Simulation summary

## GaAl2P2Sb (I-4m2), -2.4% uniaxial strain along [001]
DD-RSH-CAM results
calculated bandgap energy: 1.59 eV

## YLu3S8 (P1, no. 1)
r²SCAN results
effective mass of electrons: 0.41 m_0

## CuInGeS4 (I-4, no. 82)
r²SCAN results
lattice constant a: 5.574 Å
lattice parameter c: 10.09 Å
calculated density: 4.017 g cm⁻³
avg. NN distance rNN: 2.279 Å
shortest S–neighbor distance in the first coordination shell: 2.233 Å
longest S bond length in the first coordination shell: 2.488 Å
expt.: CuInGeS4 (tetragonal): density = 4.02 g/cm³ (directly measured)

## ordered Ga0.75Al0.25N (Pmm2, no. 25)
M06-SX results
calculated bandgap energy: 3.99 eV
expt.: Ga0.75Al0.25N (alloy, amorphous): optical gap = 4.1 eV (film, from transmission cutoff near 300 nm, UV-visible transmission)

## Ta2Nb (P4/nmm, no. 129)
PBEsol results
volume per atom: 17.6 Å³/atom

## Al3PAsSb (Imm2, no. 44)
PBEsol results
remark: doubtful
static dielectric constant κ: 12.1

## ordered Hf0.5Zr0.5S0.75Se1.25 (P3m1, no. 156), +3% biaxial (0001) strain at constant perpendicular cell length
r2SCAN+D3(BJ) results
strain energy Es: 20.24 meV atom⁻¹
direction-averaged in-plane stress σip (positive for tension): 4.183 GPa

## CaRh3SiGe (P-6m2)
MS-PBEl results
volume per atom: 16.6 Å³/atom